r2SCAN gives the (10-12) surface of BiRuSbO6 (space group P-31c) (ending in 2 O over 2 O and RuSb) a calculated E<sub>g</sub>(surface) of 0.11 eV.

r2SCAN+rVV10 gives monoclinic Sr<sub>6</sub>RhN (space group #12) a calculated E<sub>gap</sub> of 0.00 eV.

HSE06 predicts that a S atom occupying a Cl lattice site (S<sub>Cl</sub>) in monoclinic Hg<sub>2</sub>P<sub>3</sub>Cl (space group #15) has a (1+/1−) level relative to the valence band maximum of 0.81 eV and a (1+/1−) level's depth below the conduction band minimum of 0.93 eV.

r2SCAN with HSE06 band edges predicts that a C vacancy (V<sub>C</sub>) in orthorhombic LiB<sub>13</sub>C<sub>2</sub> (space group #74) has a N<sub>unpaired</sub> (q = +2) of 0.00, a N<sub>unpaired</sub> (q = +1) of 1, a N<sub>unpaired</sub> (q = 0) of 0.00, a N<sub>unpaired</sub> (q = -1) of 1 and a N<sub>unpaired</sub> (q = -2) of 0.00.

r2SCAN with HSE06 band edges predicts that a Sb atom occupying a Ge lattice site (Sb<sub>Ge</sub>) in cubic NbRhGe (space group #216) (in the growth that favours it most) (remark: further charges may be stable) has an E<sub>f</sub>(q = +1, E<sub>F</sub> = E<sub>VBM</sub>) of -0.74 eV and an E<sub>f</sub>(q = 0, E<sub>F</sub> = E<sub>VBM</sub>) of 0.59 eV.

HSE06 gives the (11-20) surface of Ga3O3(PO4) (space group R3m) (ending in GaO over O, from the bulk band edges) an E<sub>vac</sub> − E<sub>VBM</sub> of 9.29 eV.

r2SCAN gives the (110) surface of Ti3AlC (space group Pm-3m) (ending in half a plane of Ti over TiAlC) a specific surface energy of 2.59 J m-2.

HSE06 predicts that a complex of a F atom occupying an O lattice site and a Sr atom occupying a Hf lattice site (F<sub>O</sub>–Sr<sub>Hf</sub>) in monoclinic hafnium oxide (space group #14) (remark: the host may rearrange around F_O–Sr_Hf(+1)) has a total magnetisation (charge state +1) of 0 μ_B.

r2SCAN gives the tetragonal ytterbium rhodium silicide(101) surface (space group #139) (terminated by a half layer of Yb over Rh) a work function φ of 3.11 eV.

r2SCAN predicts that the orthorhombic Mn<sub>3</sub>B<sub>4</sub>(011) surface (space group #71) (terminated by Mn over Mn and B) has a work function φ of 3.83 eV.

r2SCAN+rVV10 with HSE06 band edges gives an Al atom occupying a Sn lattice site (Al<sub>Sn</sub>) in rhombohedral tin disulfide (space group #166) (site 6c at 0 0 0.44) a zero-phonon line (ZPL) for electron capture at q = 0 of 1.58 eV, a d<sub>FC</sub> (electron capture, initial charge state 0) of 0.58 eV, an avg. phonon energy (e⁻ capture at q = 0) of 30 meV, a S (Huang–Rhys, lower bound) for e⁻ capture at q = 0 of 19.3, a classical electron capture barrier for charge state 0 of 0.43 eV and a vertical emission energy for radiative electron capture by the 0 state of 1.00 eV.

r2SCAN+rVV10 with HSE06 band edges predicts that a Si atom occupying a Ga lattice site (Si<sub>Ga</sub>) in monoclinic BiIn<sub>2</sub>GaS<sub>6</sub> (space group #11) (in the growth that favours it most) (remark: further charges may be stable) has a defect formation energy with E<sub>F</sub> halfway between the VBM and CBM of 0.01 eV.